Computed values

## BrCl₃O₄Pb₄Sr₂ [P1], -3% (001) biaxial strain, out-of-plane dimension fixed
r²SCANh results
theoretical lowest direct band-gap energy E_dir: 3.327 eV

## Ag₃Ga₂InSe₆ [I-4]
HSE06 results
theoretical lowest direct band-gap energy E_dir: 1.237 eV

## Mg₂Se₃TeZn₂ [C2]
HSE06 results
theoretical lowest direct band-gap energy E_dir: 2.792 eV
direction-averaged hole mass mh (harmonic mean): 0.387 m_0

## C₈H₄Cl₂N₂ [C2/c], external pressure of 1 GPa
HSE06+D3(BJ) results
theoretical lowest direct band-gap energy E_dir: 3.440 eV
direction-averaged hole mass mh (harmonic mean): 1.573 m_0

## chalcopyrite CuGaS₂
evGW@r²SCAN results
theoretical lowest direct band-gap energy E_dir: 2.095 eV
lab value: band gap 2.33 eV

## Al₂N₄ScY [Cmmm], external pressure of 6 GPa
r²SCAN50 results
theoretical lowest direct band-gap energy E_dir: 4.701 eV

## CaPbHgO2Cl2 [Cm]
HSE06 results
theoretical lowest direct band-gap energy E_dir: 3.939 eV
Hill shear modulus: 16.96 GPa
aggregate Young's modulus Y (VRH): 45.03 GPa
Hill-averaged Poisson ratio: 0.328
longitudinal sound speed in the polycrystalline material: 3.270 km s⁻¹
isotropic aggregate VS: 1.656 km s⁻¹

## InO₄Ta [Cmc2₁]
HSE06 results
theoretical lowest direct band-gap energy E_dir: 3.958 eV

## CuInTe₂ [Pmn2₁], (001) in-plane biaxial strain of -1.5%
HSE06 results
theoretical lowest direct band-gap energy E_dir: 0.400 eV
strain-induced change in total energy: 2.529 meV per atom
mean in-plane stress (negative in compression): -0.886 GPa
lab value: unstrained CuInTe2 (chalcopyrite, I-42d): band gap 0.95 eV (298 K)

## GeSSe [Ima2], constrained to the SiSSe lattice
rVV10 results
theoretical lowest direct band-gap energy E_dir: 1.035 eV

## BCl₅GeH₃PSi [P2₁/m], external pressure of 1 GPa
PBEsol+D3 results
theoretical lowest direct band-gap energy E_dir: 2.738 eV

## BePb₅S₄Te₂ [P3m1]
HSEsol results
theoretical lowest direct band-gap energy E_dir: 1.535 eV

## hexagonal WO3 [P6/mmm]
SOGGA results
theoretical lowest direct band-gap energy E_dir: 1.345 eV
lab value: WO3 (P21/c): smallest direct gap 3.5 eV (direct optical gap, photoelectrochemical)

## As₄Ga₅InP₂ [Pm], +2.4% (001) biaxial strain, out-of-plane dimension fixed
DSH results
theoretical lowest direct band-gap energy E_dir: 1.123 eV

## C6Cl8O4 [P-1]
r²SCAN+rVV10 results
theoretical lowest direct band-gap energy E_dir: 2.691 eV

## AlGa₂N₂P [Imm2], (010) in-plane biaxial strain of -0.5%
B1WC results
theoretical lowest direct band-gap energy E_dir: 1.264 eV
median optical transition energy: 7.052 eV